Calculations on CaB5C (No. 99) with a learned potential, on a structure that the potential relaxed and DFT didn't yield a volume of the MLFF-optimized structure without DFT optimization of 9.44 Å³ per atom, an E_f (MLIP energy and geometry, not DFT-relaxed) of -0.228 eV per atom and an energy relative to competing phases from a machine-learning potential, on a geometry optimized with the potential but not with DFT of 172 meV per atom.
Calculations on Ba3BN3 (P212121) with a learned potential, on a structure that the potential relaxed and DFT didn't yield a volume of the MLFF-optimized structure without DFT optimization of 21.00 Å³ per atom, an E_f (MLIP energy and geometry, not DFT-relaxed) of -0.915 eV per atom and an energy relative to competing phases from a machine-learning potential, on a geometry optimized with the potential but not with DFT of 34 meV per atom.
With a learned potential, on a structure that the potential relaxed and DFT didn't, we obtain for ScReC2 (R-3m) a volume of the MLFF-optimized structure without DFT optimization of 10.70 Å³ per atom, an E_f (MLIP energy and geometry, not DFT-relaxed) of -0.248 eV per atom and an energy relative to competing phases from a machine-learning potential, on a geometry optimized with the potential but not with DFT of 161 meV per atom.
Calculations on Nb2Zn (No. 139) with a learned potential, on a structure that the potential relaxed and DFT didn't yield a volume of the MLFF-optimized structure without DFT optimization of 16.69 Å³ per atom, an E_f (MLIP energy and geometry, not DFT-relaxed) of 0.043 eV per atom and an energy relative to competing phases from a machine-learning potential, on a geometry optimized with the potential but not with DFT of 141 meV per atom.
With a learned potential, on a structure that the potential relaxed and DFT didn't, we obtain for NbWAlB2 (No. 63) a volume of the MLFF-optimized structure without DFT optimization of 11.50 Å³ per atom, an E_f (MLIP energy and geometry, not DFT-relaxed) of -0.419 eV per atom and an energy relative to competing phases from a machine-learning potential, on a geometry optimized with the potential but not with DFT of 111 meV per atom.
Calculations on Rh4AgAs12 (No. 204) with a learned potential, on a structure that the potential relaxed and DFT didn't yield a volume of the MLFF-optimized structure without DFT optimization of 17.84 Å³ per atom, an E_f (MLIP energy and geometry, not DFT-relaxed) of -0.408 eV per atom and an energy relative to competing phases from a machine-learning potential, on a geometry optimized with the potential but not with DFT of 64 meV per atom.
Calculations on La2CuSiAs (P63/mmc) with a learned potential, on a structure that the potential relaxed and DFT didn't yield a volume of the MLFF-optimized structure without DFT optimization of 24.22 Å³ per atom, an E_f (MLIP energy and geometry, not DFT-relaxed) of -1.076 eV per atom and an energy relative to competing phases from a machine-learning potential, on a geometry optimized with the potential but not with DFT of 6 meV per atom.
Calculations on NaBi3S4 (Pm-3m) with a learned potential, on a structure that the potential relaxed and DFT didn't yield a volume of the MLFF-optimized structure without DFT optimization of 24.20 Å³ per atom, an E_f (MLIP energy and geometry, not DFT-relaxed) of -0.467 eV per atom and an energy relative to competing phases from a machine-learning potential, on a geometry optimized with the potential but not with DFT of 50 meV per atom.
Calculations on BeSi2 (No. 63) with a learned potential, on a structure that the potential relaxed and DFT didn't yield a volume of the MLFF-optimized structure without DFT optimization of 16.32 Å³ per atom, an E_f (MLIP energy and geometry, not DFT-relaxed) of 0.355 eV per atom and an energy relative to competing phases from a machine-learning potential, on a geometry optimized with the potential but not with DFT of 355 meV per atom.
Calculations on ScTa4Ge3 (No. 140) with a learned potential, on a structure that the potential relaxed and DFT didn't yield a volume of the MLFF-optimized structure without DFT optimization of 16.71 Å³ per atom, an E_f (MLIP energy and geometry, not DFT-relaxed) of -0.476 eV per atom and an energy relative to competing phases from a machine-learning potential, on a geometry optimized with the potential but not with DFT of 79 meV per atom.
Calculations on SrN2H6Te (No. 15) with a learned potential, on a structure that the potential relaxed and DFT didn't yield a volume of the MLFF-optimized structure without DFT optimization of 14.78 Å³ per atom, an E_f (MLIP energy and geometry, not DFT-relaxed) of -0.614 eV per atom and an energy relative to competing phases from a machine-learning potential, on a geometry optimized with the potential but not with DFT of 37 meV per atom.
Calculations on Nb2W2AlC3 (No. 194) with a learned potential, on a structure that the potential relaxed and DFT didn't yield a volume of the MLFF-optimized structure without DFT optimization of 12.27 Å³ per atom, an E_f (MLIP energy and geometry, not DFT-relaxed) of -0.348 eV per atom and an energy relative to competing phases from a machine-learning potential, on a geometry optimized with the potential but not with DFT of 85 meV per atom.